{"compound": "LaPd4GaAl2", "space_group": "R-3m, No. 166", "method": "DFT (r2SCAN)", "dNN(Pd–Ga) [Å]": 2.51, "dNN(Pd–Al) [Å]": 2.55, "dNN(La–Pd) [Å]": 3.16}
{"compound": "Mg2Pd3Ga", "space_group": "P-3m1, No. 164", "method": "DFT (r2SCAN)", "dNN(Mg–Pd) [Å]": 2.66, "dNN(Pd–Ga) [Å]": 2.69}
{"compound": "ZrTi2PdN", "space_group": "P4/mmm, No. 123", "method": "DFT (r2SCAN)", "dNN(Ti–N) [Å]": 2.05, "dNN(Zr–N) [Å]": 2.21, "dNN(Zr–Pd) [Å]": 2.90}
{"compound": "Tb3Se4", "space_group": "I-43d, No. 220", "method": "DFT (r2SCAN)", "plasma energy [eV]": 2.56, "root-mean-square Fermi velocity [×10⁵ m/s]": 2.99, "ρ0 × λ [×10⁻¹⁶ Ω m²]": 23.3}
{"compound": "Sc4CuAu3", "space_group": "R-3m, No. 166", "method": "DFT (r2SCAN)", "E_form [eV/atom]": -0.7}
{"compound": "ZnGe2Cl6", "space_group": "C2/c, No. 15", "method": "r2SCAN+rVV10", "magnitude of e²qQ/h at the Ge site [MHz]": 48.2, "highest Ge NQR frequency [MHz]": 7.99}
{"compound": "ZrTiCoIr", "space_group": "F-43m, No. 216", "method": "DFT (r2SCAN)", "occupation n_4d per Zr atom": 3.2, "occupied Zr 4d band center relative to the Fermi level [eV]": -3.14, "occupation n_3d per Ti atom": 2.8, "occupied Ti 3d band center relative to the Fermi level [eV]": -2.44, "occupation n_3d per Co atom": 7.8, "occupied Co 3d band center relative to the Fermi level [eV]": -2.64}
{"compound": "KLiNp2Br8", "space_group": "P-1", "method": "r2SCAN+U", "distance to the convex hull [meV atom⁻¹]": 68, "volumetric mass density [g/cm3]": 4.50}
{"compound": "Li3Tl3CdCl8", "space_group": "R-3m, No. 166", "method": "r2SCAN+rVV10", "electron DOS mass mde [mₑ]": 0.43, "Nc at 300 K [cm^-3]": 7.1e+18, "energy offset of the second conduction band from the first [eV]": 1.13, "hole effective mass [mₑ]": 0.92, "valence-band density-of-states effective mass [mₑ]": 1.6, "effective DOS Nv (T = 300 K) [cm^-3]": 4.9e+19}
{"compound": "CaHf4(PO4)6", "space_group": "R-3", "method": "DFT (r2SCAN)", "elastic stiffness C15 [GPa]": 0.6}
{"compound": "NbNi15Sn4", "space_group": "P4/mmm, No. 123", "method": "DFT (r2SCAN)", "average Bader volume per Nb atom [Å3]": 12.2, "average Bader volume per Ni atom [Å3]": 11.8, "average Bader volume per Sn atom [Å3]": 14.8}
{"compound": "Sc4Ru2RhGa", "space_group": "R-3m", "method": "DFT (r2SCAN)", "EFG Vzz (Ru) [×10²¹ V/m²]": -2.95, "asymmetry parameter of the electric field gradient at Ru": 0.00, "magnitude of e²qQ/h at the Ru site [MHz]": 32.8, "highest Ru NQR frequency [MHz]": 9.85, "EFG Vzz (Rh) [×10²¹ V/m²]": 0.46, "asymmetry parameter of the electric field gradient at Rh": 0.00}